Simulation summary

| Compound | Space group | Case | Functional | Remark | Result |
|---|---|---|---|---|---|
| the aqueous reaction CH3C(O)OOH + GeH2(OH)(SiH3) → CH3COOH + GeH2(OH)(OSiH3) | - | undissociated molecules at 1 mol/L in pure water, no explicit solvent | ωB97M-V/SMD//B3LYP-D4 | checked against only a few measurements | ΔrG(25 °C) -454.2 kJ/mol; reaction electronic energy -461.7 kJ/mol |
| amorphous ternary oxide containing indium and zinc in a mole ratio of 1 to 3 | - | Zn atom (bonded to 2 O and 1 H; to 4 O without the defect; 1.48 Å from the defect) at an O vacancy holding one H (charge -1; as H on metal; the missing O was bonded to 1 In and 3 Zn; nearest metals Zn at 1.5 Å, Zn at 1.8 Å, In at 2.0 Å, Zn at 2.5 Å and Zn at 3.1 Å) | LAK on r²SCAN geometries | such values missed their lab check; a learned potential made the glass; it may ionize in a larger cell; metals trap two of the electrons, and in HSE06 such forms are almost never as stable as charge +1 | ⁶⁷Zn quadrupolar coupling constant C_Q 12.5 MHz |
| cubic BP | F-43m, No. 216 | screw-oriented perfect dislocation, Burgers vector 1/2⟨110⟩, line along ⟨110⟩, core structure: glide set, reconstructed with a double period, dipole array with cores 16 Å apart | r2SCAN meta-GGA | this method missed its lab check; the lowest core is split in two, so its energy depends on the cell | core energy relative to the lowest-energy core structure in r2SCAN 0.095 eV/Å |
| SiH⁺ formation from gas-phase SiHI (e⁻ + SiHI → SiH⁺ + I + 2e⁻) | - | - | ωB97M-V//ωB97X-D3(BJ) | not checked against measurements | 0 K thermochemical threshold energy 10.71 eV |